DFT results

At the DD-RSH-CAM level, the point defect Ca_{Ge} in zinc-blende GeSi shows a nearest-neighbour distance d_NN of Ca (neighbour: Si), charge +1 of 2.75 Å and an off-centre displacement of the Ca atom at charge +1 of 1.18 Å.